{"compound": "Co2NiAl6", "space_group": "P-3m1", "method": "DFT (PBEsol)", "volume [Å³ per atom]": 15}
{"compound": "AgAlTi", "space_group": "P3m1, No. 156", "method": "MACE-MPA-0 (machine-learned potential)", "shear modulus (Hill average) [GPa]": 25.94, "Young's modulus (Hill average) [GPa]": 71.25, "elastic constant C11 [GPa]": 136.8, "elastic constant C12 [GPa]": 82.02, "elastic constant C13 [GPa]": 57.18, "elastic constant C33 [GPa]": 176.9}
{"compound": "Sr3TiRu2O9", "space_group": "Cmmm", "system": "+2.25% uniaxial strain along [100]", "method": "DFT (PBE)", "longest distance from Ru to its first shell of neighbours [Å]": 2.003, "mean transverse strain [%]": -0.673}
{"compound": "3R-tungsten disulfide", "space_group": "R3m, No. 160", "system": "at 1.5 GPa", "method": "PBE+D3(BJ)", "static dielectric constant": 12}